Relaxed structures from a DFT study of an N vacancy near the interface of Si3N4 on the polar faces of Al0.25Ga0.75N

They can include metastable forms and reference structures, such as a clean host or a free molecule. Learned potentials proposed many of the starting structures, and made any amorphous part.

A periodic cell (Al20Ga55H21N145Si50, net moment 1 μB), relaxed in HSE06:
291
Lattice="11.4786 0 0 -0.4415 11.4701 0 -0.3003 -0.2072 23.7841" pbc="T T T"
H 7.27 10.343 0.015
N 10.209 1.23 0.473
N 0.051 6.647 0.529
N 9.183 4.443 0.663
N 7.005 2 0.793
N 3.849 2.739 0.827
N 0.763 3.542 0.834
N 6.104 5.048 0.756
N 2.135 8.919 0.845
N 10.575 9.702 0.823
N 4.329 11.1 0.779
N 1.649 0.435 0.946
N 8.316 7.395 0.906
N 5.253 8.06 0.911
N 3.11 5.824 0.951
N 7.481 10.44 0.997
Ga 8.752 2.526 1.243
Ga 10.151 7.878 1.33
Al 9.26 10.986 1.313
Ga 6.557 0.298 1.436
Ga 3.375 0.915 1.431
Al 0.419 1.697 1.357
Ga 5.702 3.212 1.395
Ga 10.96 4.89 1.392
Ga 7.844 5.598 1.441
Ga 1.799 7.068 1.374
Al 0.849 10.208 1.42
Ga 2.592 4.113 1.457
Al 4.772 6.285 1.451
Ga 6.998 8.651 1.54
Ga 3.912 9.349 1.495
N 8.797 2.529 3.248
N 9.231 10.948 3.229
N 0.363 1.766 3.269
N 10.967 4.857 3.304
N 10.106 7.851 3.288
N 0.865 10.087 3.325
N 6.534 0.218 3.375
N 3.498 0.966 3.377
N 5.668 3.332 3.352
N 2.58 4.065 3.401
N 7.83 5.559 3.362
N 4.83 6.338 3.37
N 1.736 7.122 3.367
N 6.953 8.623 3.446
N 3.902 9.332 3.418
Ga 1.691 0.456 3.918
Ga 10.101 1.251 3.938
Ga 7.003 2.025 3.932
Al 3.044 5.839 3.921
Ga 10.55 9.657 3.929
Ga 3.908 2.765 3.986
Ga 0.806 3.53 3.963
Ga 9.206 4.297 3.951
Al 6.092 5.065 3.973
Ga -0.031 6.617 3.992
Ga 8.334 7.352 3.979
Al 5.219 8.088 4.013
Al 2.141 8.863 3.996
Ga 7.458 10.443 3.972
Ga 4.348 11.154 4.035
N 2.995 5.844 5.846
N 1.691 0.461 5.888
N 10.093 1.226 5.888
N 6.986 1.959 5.9
N 3.893 2.751 5.925
N 0.771 3.544 5.915
N 9.249 4.299 5.899
N 6.105 5.042 5.856
N -0.036 6.56 5.941
N 8.332 7.361 5.914
N 5.19 8.131 5.891
N 2.16 8.853 5.895
N 10.531 9.651 5.878
N 7.42 10.455 5.92
N 4.366 11.13 5.983
Al 6.545 0.212 6.534
Ga 8.76 2.494 6.516
Ga 5.666 3.257 6.534
Ga 2.566 4.05 6.519
Al 10.979 4.8 6.522
Ga 7.87 5.556 6.498
Ga 4.771 6.32 6.513
Al 1.718 7.095 6.492
Ga 10.109 7.876 6.537
Ga 6.972 8.646 6.51
Al 3.889 9.365 6.522
Ga 0.825 10.145 6.548
Ga 9.207 10.916 6.547
Ga 3.449 0.964 6.563
Ga 0.379 1.735 6.556
N 6.529 0.207 8.435
N 10.981 4.779 8.417
N 7.818 5.54 8.432
N 1.716 7.089 8.382
N 3.908 9.321 8.411
N 3.412 0.99 8.521
N 0.404 1.688 8.522
N 8.75 2.485 8.454
N 5.623 3.272 8.489
N 2.603 3.996 8.477
N 4.818 6.305 8.469
N 10.094 7.905 8.478
N 6.934 8.619 8.451
N 0.829 10.18 8.517
N 9.2 10.905 8.492
Ga 9.188 4.291 9.027
Al 6.095 5.02 9.049
Ga -0.051 6.593 9.021
Ga 8.301 7.348 9.014
Al 5.208 8.081 9.025
Ga 10.078 1.216 9.127
Ga 6.973 1.986 9.098
Al 3.888 2.745 9.102
Ga 0.834 3.5 9.125
Ga 3.012 5.803 9.083
Ga 2.139 8.854 9.111
Ga 7.42 10.403 9.102
Ga 4.302 11.126 9.066
Al 1.704 0.44 9.162
Ga 10.54 9.692 9.208
N 9.178 4.28 10.949
N 6.108 4.98 10.942
N -0.036 6.62 10.945
N 8.321 7.356 10.923
N 5.182 8.068 10.911
N 3.888 2.743 11
N 2.951 5.821 11.028
N 4.247 11.033 11.001
N 1.663 0.424 11.077
N 10.06 1.267 11.062
N 7.025 1.962 11.068
N 0.808 3.473 11.118
N 2.151 8.799 11.086
N 7.412 10.395 11.056
N 10.525 9.742 11.223
Ga 10.951 4.834 11.507
Ga 6.958 8.583 11.545
Ga 6.448 0.15 11.612
Al 0.34 1.682 11.646
Al 8.781 2.541 11.593
Ga 5.653 3.204 11.628
Ga 7.846 5.586 11.567
Ga 4.766 6.253 11.551
Ga 10.077 7.887 11.585
Al 3.905 9.255 11.596
Ga 3.446 0.942 11.705
Al 1.657 7.051 11.658
Ga 2.588 4.034 11.773
Ga 0.897 10.102 11.868
Ga 9.092 11.024 11.876
H 0.283 1.476 13.23
H 3.582 1.073 13.284
N 6.026 -0.003 13.438
N 8.968 2.899 13.397
N 10.785 5.151 13.434
N 6.936 8.235 13.425
N 8.059 5.715 13.483
N 4.976 6.085 13.454
N 1.385 7.109 13.526
N 9.963 7.769 13.482
N 4.009 8.677 13.557
N 5.55 3.114 13.738
N 2.929 4.248 13.653
N 8.96 0.001 13.754
H -0.033 4.483 13.855
Si 9.142 4.515 13.927
H 4.223 9.61 13.946
N 1.456 9.766 13.889
H 6.52 3.367 13.956
Si 8.35 7.362 13.955
Si 5.446 7.598 14.033
Si -0.226 6.786 14.053
Si 4.528 4.626 14.202
H 0.446 2.577 14.328
Si 2.341 8.312 14.318
Si 6.958 11.177 14.439
Si 5.624 1.327 14.479
Si 8.862 1.615 14.528
N 0.542 3.337 15.014
Si 2.151 3.877 15.116
H 9.745 10.387 15.12
N 7.257 1.363 15.16
Si 0.808 10.455 15.242
N 1.449 0.648 15.518
N 9.203 4.286 15.597
N 3.312 2.696 15.708
N 8.403 7.822 15.657
N 10.553 10.53 15.726
N 4.636 0.462 15.792
N 10.095 1.775 15.808
N -0.39 6.731 15.8
N 5.65 7.652 15.751
N 6.558 10.171 15.766
N 4.676 4.799 15.934
Si 10.606 3.411 16.025
N 2.774 8.05 16.013
Si 2.986 1.136 16.169
H 9.057 5.085 16.193
N 1.94 5.239 16.24
Si -0.147 0.732 16.293
Si 7 8.592 16.269
Si 9.807 7.576 16.587
Si 4.334 7.944 16.737
Si 4.5 3.311 16.822
Si 5.26 10.862 16.773
H 6.398 2.046 16.895
N 1.102 9.83 16.855
Si 3.434 5.383 17.043
Si 0.491 5.751 16.98
N 11.055 4.236 17.45
N 4.196 9.584 17.393
Si 2.46 9.132 17.503
Si -0.503 9.952 17.486
N 5.678 2.351 17.559
H 6.831 6.118 17.686
N 2.576 1.344 17.82
N 9.427 6.566 17.91
N 4.029 6.709 17.938
N 6.865 0.122 18.03
N -0.165 0.265 17.961
N 3.487 3.998 18.049
N 7.105 8.791 17.99
H 2.014 0.619 18.241
N 0.621 6.856 18.369
H 8.789 2.193 18.486
Si 7.964 6.074 18.625
Si 7.396 10.374 18.737
Si 2.668 2.738 18.804
Si 10.082 3.948 18.901
Si 5.935 1.299 18.992
N 9.661 2.265 19.003
N 8.382 4.505 19.165
Si 10.607 6.613 19.174
Si 10.356 0.743 19.336
N 2.069 8.891 19.273
N 8.994 10.703 19.423
Si 6.518 8.154 19.56
Si 4.276 6.306 19.652
Si 10.289 9.478 19.7
N 5.005 -0.029 19.819
N 1.29 3.053 19.824
Si 1.599 7.29 19.809
N 10.966 5.07 19.885
N 3.81 2.337 19.997
N 5.434 4.948 20.006
N 2.557 5.876 20.101
N 7.553 6.92 20.089
N 9.961 7.883 20.111
N 4.909 7.95 20.104
N 6.416 2.535 20.185
N 6.657 9.775 20.171
Si 7.122 4.111 20.261
N 2.164 0.342 20.381
Si 1.135 4.687 20.461
Si 4.913 3.406 20.595
Si 1.76 10.096 20.556
Si 3.798 0.775 20.657
Si 4.822 9.781 20.664
Si 1.149 1.63 20.918
N 0.039 9.914 20.874
N 11.002 0.983 21.025
Si 8.754 7.444 21.287
H -0.264 10.767 21.345
N 0.723 7.36 21.415
H 0.244 8.264 21.443
N 3.2 9.913 21.569
Si 7.308 10.139 21.759
N 8.39 0.329 22.013
N 7.366 4.365 22.006
N 0.776 4.843 22.169
N 9.57 6.076 22.182
N 8.274 8.807 22.151
H 7.58 0.863 22.343
N 4.103 0.973 22.334
N 4.535 3.675 22.256
N 5.583 10.191 22.26
Si 9.82 1.301 22.395
N 1.692 2.328 22.398
N 10.12 3.075 22.381
H 5.483 6.169 22.387
Si -0.151 6.256 22.494
Si 8.97 4.449 22.673
Si 5.783 4.779 22.785
Si 4.104 10.869 22.822
Si 3.448 2.445 22.891
Si 0.384 3.372 22.897
H 1.907 8.699 23.61
H 10.23 9.474 23.585
H 7.968 7.335 23.68
H 4.978 7.899 23.676

A periodic cell (Al20Ga55H21N145Si50, net moment 1 μB), relaxed in HSE06:
291
Lattice="11.4786 0 0 -0.4415 11.4701 0 -0.3003 -0.2072 23.7841" pbc="T T T"
N 10.216 1.237 0.456
N 0.061 6.642 0.535
N 9.186 4.447 0.667
N 7.016 1.994 0.781
N 3.857 2.733 0.823
N 0.771 3.541 0.837
N 6.112 5.043 0.754
N 2.142 8.914 0.844
N 10.583 9.696 0.818
N 4.349 11.093 0.773
N 1.656 0.428 0.937
N 3.116 5.817 0.946
N 8.326 7.388 0.886
N 5.255 8.052 0.9
N 7.501 10.427 0.949
Ga 8.76 2.524 1.246
Ga 10.169 7.872 1.335
Al 9.273 10.99 1.3
Ga 6.573 0.291 1.431
Ga 3.383 0.91 1.425
Al 0.429 1.694 1.351
Ga 5.709 3.203 1.391
Ga 10.969 4.885 1.398
Ga 1.811 7.063 1.379
Al 0.859 10.204 1.424
Ga 2.602 4.108 1.459
Ga 7.844 5.585 1.458
Al 4.776 6.277 1.451
Ga 6.999 8.648 1.518
Ga 3.917 9.346 1.491
N 8.802 2.526 3.244
N 9.235 10.945 3.213
N 0.369 1.761 3.262
N 5.675 3.326 3.347
N 10.972 4.853 3.305
N 10.108 7.847 3.283
N 0.871 10.084 3.324
N 6.544 0.211 3.364
N 3.505 0.96 3.37
N 2.586 4.061 3.4
N 7.834 5.555 3.368
N 4.835 6.333 3.367
N 1.741 7.118 3.367
N 6.961 8.619 3.422
N 3.908 9.328 3.412
Ga 1.698 0.453 3.92
Ga 10.107 1.247 3.936
Ga 7.009 2.02 3.934
Al 3.049 5.834 3.927
Ga 10.554 9.656 3.928
Ga 3.914 2.759 3.987
Ga 0.812 3.525 3.965
Ga 9.212 4.293 3.957
Al 6.093 5.059 3.977
Ga -0.026 6.613 3.996
Ga 8.337 7.35 3.982
Al 5.226 8.084 4.008
Al 2.147 8.86 3.997
Ga 7.466 10.437 3.968
Ga 4.355 11.149 4.032
N 2.998 5.842 5.846
N 1.694 0.458 5.885
N 10.096 1.222 5.882
N 6.989 1.954 5.896
N 3.896 2.747 5.923
N 0.774 3.541 5.913
N 9.251 4.296 5.899
N 6.106 5.038 5.856
N -0.034 6.558 5.939
N 8.333 7.359 5.91
N 5.195 8.128 5.884
N 2.163 8.85 5.893
N 10.532 9.649 5.872
N 7.423 10.451 5.912
N 4.37 11.127 5.977
Al 6.548 0.208 6.536
Ga 8.762 2.49 6.519
Ga 5.668 3.253 6.538
Ga 2.569 4.046 6.523
Al 10.981 4.797 6.526
Ga 7.871 5.554 6.502
Ga 4.774 6.318 6.516
Al 1.72 7.093 6.495
Ga 10.11 7.875 6.541
Ga 6.974 8.643 6.514
Al 3.893 9.362 6.523
Ga 9.209 10.913 6.55
Ga 3.452 0.96 6.565
Ga 0.381 1.732 6.559
Ga 0.827 10.142 6.551
N 6.529 0.205 8.433
N 10.981 4.778 8.416
N 7.817 5.539 8.431
N 1.716 7.088 8.382
N 3.909 9.319 8.409
N 3.412 0.988 8.519
N 0.404 1.687 8.52
N 8.749 2.483 8.453
N 5.623 3.27 8.489
N 2.603 3.995 8.476
N 4.818 6.305 8.469
N 10.093 7.904 8.476
N 6.934 8.617 8.45
N 0.828 10.178 8.515
N 9.199 10.903 8.492
Ga 9.188 4.29 9.032
Ga -0.052 6.592 9.027
Ga 8.3 7.347 9.02
Al 5.207 8.08 9.031
Ga 10.076 1.215 9.132
Ga 6.973 1.984 9.103
Al 3.888 2.743 9.105
Ga 0.833 3.499 9.13
Al 6.095 5.019 9.054
Ga 3.011 5.802 9.088
Ga 2.138 8.853 9.117
Ga 7.419 10.401 9.108
Ga 4.302 11.123 9.07
Al 1.703 0.438 9.165
Ga 10.54 9.691 9.216
N 9.175 4.281 10.95
N 6.106 4.98 10.945
N -0.04 6.62 10.946
N 8.317 7.357 10.924
N 5.18 8.068 10.914
N 3.886 2.742 10.999
N 2.948 5.821 11.029
N 4.244 11.032 11.001
N 1.66 0.423 11.076
N 10.056 1.269 11.064
N 7.022 1.962 11.069
N 0.805 3.473 11.118
N 2.148 8.799 11.087
N 7.407 10.394 11.058
N 10.521 9.743 11.225
Ga 10.948 4.836 11.516
Ga 6.444 0.15 11.618
Al 0.337 1.681 11.65
Al 8.776 2.543 11.602
Ga 5.651 3.204 11.633
Ga 7.845 5.588 11.578
Ga 4.763 6.254 11.557
Ga 10.072 7.887 11.596
Ga 6.955 8.581 11.557
Al 3.9 9.254 11.602
Ga 3.441 0.941 11.707
Al 1.652 7.052 11.664
Ga 2.586 4.033 11.775
Ga 0.894 10.101 11.886
Ga 9.086 11.026 11.881
H 0.279 1.471 13.231
H 3.573 1.078 13.284
N 6.011 -0.002 13.44
N 8.952 2.907 13.403
N 10.779 5.154 13.435
N 6.929 8.234 13.434
N 8.054 5.718 13.489
N 4.97 6.087 13.458
N 1.377 7.113 13.526
N 9.956 7.772 13.486
N 4 8.68 13.559
N 8.938 0.012 13.745
N 5.545 3.115 13.738
N 2.93 4.241 13.652
H -0.04 4.486 13.862
Si 9.137 4.522 13.937
H 4.214 9.612 13.948
N 1.448 9.776 13.886
H 6.516 3.365 13.957
Si 8.347 7.364 13.979
Si 5.437 7.601 14.041
Si -0.235 6.791 14.069
Si 4.526 4.626 14.204
H 0.441 2.572 14.335
Si 2.326 8.32 14.32
Si 6.945 11.18 14.442
Si 5.611 1.329 14.482
Si 8.851 1.621 14.534
N 0.538 3.339 15.011
H 9.743 10.414 15.049
Si 2.147 3.873 15.112
N 7.243 1.366 15.164
Si 0.782 10.459 15.243
N 1.44 0.651 15.529
N 9.206 4.303 15.608
N 3.306 2.693 15.713
N 8.401 7.819 15.67
N 10.536 10.554 15.671
N 4.622 0.462 15.794
N 10.083 1.784 15.807
N -0.397 6.74 15.804
N 5.632 7.66 15.759
N 6.541 10.171 15.768
N 4.675 4.797 15.937
Si 10.605 3.414 16.029
N 2.76 8.06 16.014
Si 2.967 1.134 16.176
H 9.113 5.133 16.175
N 1.944 5.239 16.227
Si -0.174 0.711 16.293
Si 6.999 8.588 16.258
Si 9.847 7.699 16.616
Si 4.312 7.958 16.741
Si 4.492 3.311 16.821
N 1.057 9.821 16.85
Si 5.237 10.858 16.767
H 6.386 2.043 16.89
Si 3.429 5.385 17.039
Si 0.493 5.765 16.955
N 11.066 4.246 17.45
N 4.17 9.59 17.41
Si 2.414 9.145 17.505
Si -0.596 9.849 17.468
N 5.67 2.352 17.559
H 6.826 6.159 17.737
N 2.559 1.339 17.833
N -0.22 0.228 17.948
N 9.44 6.605 17.914
N 4.02 6.711 17.939
N 6.855 0.126 18.02
N 7.105 8.799 17.986
N 3.483 4 18.054
H 1.952 0.629 18.219
N 0.669 6.861 18.348
H 8.825 2.216 18.46
Si 7.997 6.095 18.627
Si 7.392 10.387 18.717
Si 2.655 2.74 18.803
Si 10.101 3.969 18.9
Si 5.931 1.3 18.983
N 9.678 2.284 19.01
Si 10.649 6.657 19.129
N 8.39 4.526 19.178
Si 10.359 0.739 19.318
N 2.033 8.914 19.313
Si 6.515 8.166 19.54
N 8.945 10.752 19.505
Si 4.272 6.302 19.644
N 4.996 -0.026 19.819
N 1.278 3.057 19.827
Si 1.608 7.296 19.817
N 10.978 5.11 19.881
N 3.787 2.339 20.012
N 5.438 4.953 20.011
N 2.566 5.875 20.107
N 7.569 6.957 20.116
N 4.914 7.949 20.101
N 10.066 7.889 20.126
N 6.628 9.793 20.146
N 6.407 2.538 20.178
Si 7.122 4.11 20.251
N 2.136 0.325 20.401
Si 1.137 4.698 20.453
Si 9.913 9.542 20.45
Si 4.906 3.406 20.588
Si 4.807 9.779 20.644
Si 1.713 10.084 20.61
Si 3.778 0.767 20.652
Si 1.135 1.633 20.918
N 10.985 1.003 21.027
Si 8.841 7.397 21.21
N 0.013 9.922 21.166
N 0.78 7.353 21.456
H 0.333 8.271 21.527
N 3.213 9.911 21.584
Si 7.313 10.311 21.658
H -0.109 10.753 21.735
N 8.655 9.116 21.761
N 8.35 0.455 22.005
N 7.373 4.366 22.004
N 0.786 4.843 22.168
N 9.569 6.102 22.204
N 5.627 10.195 22.246
N 4.106 0.969 22.33
N 4.541 3.673 22.255
H 7.563 0.969 22.416
Si 9.827 1.354 22.379
N 1.694 2.326 22.4
N 10.131 3.109 22.386
H 5.496 6.17 22.392
Si -0.117 6.261 22.504
Si 8.969 4.453 22.681
Si 5.788 4.774 22.782
Si 4.123 10.871 22.817
Si 3.453 2.442 22.885
Si 0.4 3.38 22.901
H 1.911 8.691 23.609
H 10.287 9.478 23.579
H 7.997 7.171 23.657
H 4.958 7.879 23.665
H 6.949 10.155 23.755

A periodic cell (Al20Ga55H21N145Si50, charge -1), relaxed in HSE06:
291
Lattice="11.4786 0 0 -0.4415 11.4701 0 -0.3003 -0.2072 23.7841" pbc="T T T"
H 7.283 10.349 0.007
N 10.209 1.25 0.487
N 0.051 6.663 0.521
N 9.184 4.466 0.664
N 7.009 2.015 0.801
N 3.854 2.752 0.831
N 0.767 3.56 0.832
N 6.104 5.064 0.768
N 2.136 8.93 0.837
N 10.575 9.716 0.817
N 4.335 11.106 0.77
N 8.316 7.409 0.898
N 5.253 8.07 0.909
N 1.652 0.447 0.953
N 3.111 5.835 0.958
N 7.484 10.452 0.991
Ga 8.759 2.542 1.236
Ga 10.152 7.89 1.316
Al 9.262 11.001 1.308
Ga 6.56 0.307 1.424
Ga 3.382 0.924 1.419
Al 0.422 1.714 1.351
Ga 5.703 3.224 1.392
Ga 10.963 4.907 1.383
Ga 7.845 5.613 1.44
Ga 1.796 7.078 1.364
Al 0.849 10.219 1.411
Ga 2.592 4.122 1.452
Al 4.773 6.297 1.452
Ga 7 8.663 1.53
Ga 3.912 9.36 1.485
N 8.799 2.536 3.246
N 9.231 10.953 3.226
N 0.364 1.773 3.266
N 10.968 4.863 3.299
N 10.105 7.856 3.28
N 0.865 10.09 3.318
N 6.535 0.221 3.368
N 3.502 0.969 3.37
N 5.669 3.337 3.351
N 2.581 4.07 3.398
N 7.83 5.566 3.362
N 4.83 6.344 3.371
N 1.735 7.127 3.362
N 6.953 8.629 3.439
N 3.902 9.336 3.411
Ga 1.693 0.46 3.905
Ga 10.102 1.256 3.931
Ga 7.005 2.029 3.923
Ga 9.208 4.302 3.945
Al 3.043 5.843 3.914
Ga 10.549 9.661 3.921
Ga 3.909 2.767 3.98
Ga 0.807 3.536 3.957
Al 6.092 5.069 3.969
Ga -0.032 6.622 3.986
Ga 8.335 7.358 3.973
Al 5.22 8.093 4.007
Al 2.141 8.867 3.989
Ga 7.459 10.448 3.965
Ga 4.35 11.157 4.028
N 2.994 5.842 5.84
N 1.691 0.456 5.878
N 10.093 1.221 5.88
N 6.985 1.954 5.892
N 3.893 2.747 5.919
N 0.771 3.541 5.909
N 9.248 4.295 5.893
N 6.104 5.04 5.852
N -0.036 6.557 5.935
N 8.331 7.359 5.908
N 5.189 8.129 5.885
N 2.159 8.85 5.888
N 10.53 9.647 5.87
N 7.42 10.452 5.914
N 4.366 11.127 5.976
Al 6.545 0.208 6.53
Ga 0.379 1.73 6.548
Ga 8.759 2.488 6.508
Ga 5.665 3.252 6.529
Ga 2.566 4.046 6.513
Al 10.979 4.795 6.517
Ga 7.87 5.552 6.492
Ga 4.77 6.317 6.507
Al 1.717 7.091 6.487
Ga 10.108 7.872 6.534
Ga 6.971 8.643 6.506
Al 3.888 9.361 6.518
Ga 0.823 10.141 6.542
Ga 9.207 10.911 6.542
Ga 3.448 0.959 6.557
N 6.528 0.196 8.429
N 8.749 2.469 8.444
N 10.981 4.766 8.408
N 7.815 5.527 8.424
N 1.715 7.08 8.376
N 6.932 8.607 8.446
N 3.904 9.312 8.404
N 3.41 0.98 8.514
N 0.403 1.675 8.51
N 5.621 3.26 8.482
N 2.603 3.985 8.469
N 4.815 6.295 8.462
N 10.092 7.893 8.472
N 0.825 10.167 8.509
N 9.198 10.89 8.486
Ga 9.186 4.274 9.019
Al 6.092 5.008 9.045
Ga -0.053 6.58 9.018
Ga 8.3 7.333 9.011
Al 5.204 8.071 9.021
Ga 10.078 1.201 9.123
Ga 6.973 1.975 9.096
Al 3.887 2.733 9.1
Ga 0.835 3.484 9.119
Ga 3.009 5.792 9.081
Ga 2.134 8.845 9.113
Ga 7.419 10.392 9.102
Ga 4.301 11.116 9.063
Al 1.701 0.426 9.156
Ga 10.538 9.678 9.212
N 9.174 4.25 10.934
N 6.103 4.963 10.934
N -0.038 6.595 10.937
N 8.318 7.331 10.915
N 5.174 8.054 10.903
N 3.887 2.727 10.996
N 2.946 5.804 11.021
N 4.245 11.019 10.994
N 1.659 0.401 11.062
N 10.062 1.239 11.053
N 7.024 1.947 11.061
N 0.81 3.446 11.104
N 2.144 8.787 11.085
N 7.409 10.376 11.052
N 10.52 9.716 11.222
Ga 10.949 4.802 11.494
Ga 4.761 6.239 11.547
Ga 6.955 8.56 11.539
Ga 6.446 0.135 11.611
Al 0.341 1.656 11.646
Al 8.784 2.511 11.594
Ga 5.652 3.187 11.633
Ga 7.847 5.556 11.562
Ga 10.074 7.86 11.591
Al 3.898 9.242 11.595
Ga 3.437 0.924 11.702
Al 1.652 7.036 11.655
Ga 2.583 4.016 11.776
Ga 0.887 10.087 11.891
Ga 9.092 10.999 11.885
H 0.304 1.429 13.225
H 3.539 1.041 13.274
N 6.032 -0.005 13.433
N 8.995 2.847 13.391
N 10.789 5.089 13.404
N 4.958 6.074 13.446
N 6.928 8.19 13.405
N 8.056 5.655 13.472
N 1.374 7.099 13.514
N 9.954 7.706 13.478
N 3.988 8.678 13.547
N 5.553 3.107 13.736
N 2.918 4.231 13.653
N 8.975 -0.038 13.755
H -0.039 4.417 13.846
Si 9.15 4.463 13.925
H 4.208 9.606 13.945
N 1.397 9.769 13.907
H 6.52 3.374 13.953
Si -0.229 6.715 14.039
Si 8.333 7.306 13.952
Si 5.431 7.587 14.027
Si 4.515 4.616 14.201
Si 2.31 8.312 14.319
H 0.459 2.514 14.385
Si 6.968 11.162 14.432
Si 5.651 1.322 14.493
Si 8.905 1.576 14.55
N 0.539 3.31 15.026
Si 2.146 3.851 15.125
N 7.282 1.345 15.153
Si 0.768 10.474 15.28
H 9.705 10.476 15.254
N 1.451 0.635 15.609
N 9.2 4.223 15.591
N 8.376 7.744 15.639
N 3.326 2.685 15.703
N 5.644 7.65 15.738
N 4.659 0.466 15.788
N 10.121 1.709 15.826
N -0.416 6.573 15.752
N 6.566 10.153 15.751
N 4.671 4.804 15.926
N 10.511 10.534 15.879
N 2.777 8.024 15.995
Si 10.599 3.346 16.05
Si 3.007 1.129 16.203
H 9.039 5.014 16.194
N 1.938 5.207 16.254
Si 7.012 8.571 16.254
Si -0.127 0.718 16.507
Si 9.823 7.508 16.528
Si 4.331 7.943 16.719
Si 4.505 3.317 16.817
N 1.069 9.735 16.826
Si 5.274 10.861 16.765
H 6.432 2.075 16.904
Si 3.432 5.382 17.046
Si 0.468 5.69 16.972
Si -0.56 9.398 17.278
N 4.186 9.588 17.363
N 11.038 4.183 17.473
Si 2.461 9.122 17.492
N 5.695 2.375 17.552
H 6.805 6.144 17.707
N 2.665 1.311 17.868
N 9.416 6.525 17.881
N 4.033 6.716 17.929
N 6.849 0.128 18.01
N 7.126 8.813 17.971
N 0.032 0.687 18.15
H 1.842 0.76 18.148
N 3.507 4.002 18.054
N 0.6 6.881 18.324
Si 7.96 6.103 18.621
Si 7.431 10.414 18.704
Si 2.69 2.735 18.812
Si 10.046 3.964 18.915
Si 5.944 1.324 18.979
Si 10.584 6.642 19.146
N 9.569 2.329 19.162
N 8.365 4.557 19.205
N 2.092 8.896 19.254
N 9.03 10.776 19.326
Si 10.381 0.838 19.353
H 8.614 2.327 19.493
Si 6.537 8.194 19.541
Si 10.346 9.546 19.532
Si 4.271 6.345 19.646
N 5.031 0.001 19.829
N 1.322 3.077 19.841
Si 1.582 7.313 19.786
N 10.97 5.109 19.869
N 3.836 2.359 20.012
N 5.424 4.987 20.029
N 2.549 5.908 20.083
N 7.558 6.959 20.087
N 4.925 7.989 20.082
N 9.958 7.95 20.053
N 6.437 2.578 20.183
N 6.69 9.813 20.151
Si 7.099 4.186 20.276
N 2.192 0.371 20.421
Si 1.131 4.708 20.445
Si 1.77 10.126 20.52
Si 4.923 3.431 20.608
Si 4.842 9.809 20.65
Si 3.819 0.798 20.666
N 0.055 9.942 20.77
Si 1.155 1.642 20.922
N 11.019 0.987 21.092
Si 8.78 7.508 21.253
H -0.272 10.775 21.264
N 0.71 7.398 21.399
H 0.221 8.3 21.395
N 3.217 9.93 21.55
Si 7.327 10.169 21.744
N 8.402 0.363 22.008
N 7.359 4.41 22.024
N 0.78 4.872 22.16
N 9.573 6.117 22.169
N 8.29 8.842 22.156
H 7.586 0.897 22.319
N 4.13 0.995 22.347
N 4.543 3.696 22.27
N 5.603 10.209 22.251
Si 9.84 1.324 22.403
N 1.705 2.355 22.407
N 10.121 3.108 22.394
H 5.466 6.199 22.412
Si -0.152 6.284 22.469
Si 8.974 4.488 22.668
Si 5.78 4.807 22.797
Si 4.117 10.88 22.805
Si 3.452 2.461 22.89
Si 0.392 3.399 22.888
H 1.905 8.711 23.601
H 10.219 9.489 23.578
H 7.97 7.345 23.67
H 4.978 7.904 23.674
